Calculated properties

We ran r2SCAN on Ag on Zn's site next to a vacancy of Zn in zinc-blende ZnS in F-43m (charge -1) and found that its Bader charge of S (one atom 1.7 Å from the defect's centre) is -0.46 e, its Bader charge of S (mean over 2 atoms 2.9 Å from the defect's centre) is -0.90 e, its Bader charge of S (mean over 2 atoms 3.1 Å from the defect's centre) is -0.90 e, its Bader charge of Zn (mean over 2 atoms 3.3 Å from the defect's centre) is 0.93 e, its Bader charge of S (one atom 3.3 Å from the defect's centre) is -0.49 e and its Bader charge of S (one atom 4.1 Å from the defect's centre) is -0.90 e. When an S atom (bonded to 2 H, and to 2 W of the surface) of intact adsorbed H2S on uncovered (110) face of tungsten (coverage 0.88 per nm²) is calculated with r²SCAN on r²SCAN+rVV10 geometries (remark: at best metastable, as a reacted form is lower), the Bader charge of S (ground state) is -0.22 e, the Bader charge of S (with the core hole, counting its charge) is -0.43 e and the adsorbate's gain of Bader electrons with the core hole (which overstates the charge transfer) is 0.80. When S at an interstitial site (S_i) in MoN in Pnma (most stable site, S takes a site of N and pushes that atom out, S next to 6 Mo and 7 N, host N displaced off the lattice sites) is calculated with r2SCAN, the Bader charge of S is -1.05 e and the Bader volume of S is 13.9 Å³. We ran r2SCAN on a La–S defect pair (La_Hf–S_O) in m-HfO2 (charge +1, on the O site with 3 Hf at 2.04 to 2.14 Å, atom: S with 1 O at 1.72 Å, 4 Hf at 2.52 to 3.31 Å and 1 La at 3.23 Å, part of the defect) and found that its Bader charge of S (ground state) is -0.15 e. When a Re–vacancy defect pair (Re_Mo–V_Mo) in 2H-MoS2 (2H polytype, at the measured lattice, charge -1, atom: S with 1 S at 2.04 Å, 1 Re at 2.39 Å and 1 Mo at 2.41 Å, 1.7 Å from the defect) is calculated with r2SCAN, the Bader charge of S (ground state) is -0.18 e and the change in the Bader charge of S (from the perfect crystal) is 0.44 e. We ran r2SCAN on As on Ge's site next to S on Ge's site in diamond-cubic Ge in Fd-3m (at the measured lattice, charge +1, atom: S with 3 Ge at 2.37 to 2.38 Å, part of the defect) and found that its Bader charge of S (ground state) is -0.81 e.